First-principles data

PET-MAD-S 1.6 (machine-learned potential) gives Tl2SeI4 in I4/mmm a Hill-averaged shear modulus G_H of 6.96 GPa, an aggregate Young's modulus Y (VRH) of 17.54 GPa, a stiffness matrix element C11 of 25.17 GPa, a stiffness matrix element C12 of 7.32 GPa, a stiffness matrix element C13 of 6.22 GPa and a stiffness matrix element C33 of 20.44 GPa. SevenNet-l3i5 (machine-learned potential) predicts that ordered Ta0.25Nb0.75P in Cm has a Hill-averaged shear modulus G_H of 99.16 GPa, an aggregate Young's modulus Y (VRH) of 254.9 GPa and a Poisson's ratio (Voigt–Reuss–Hill average) of 0.286.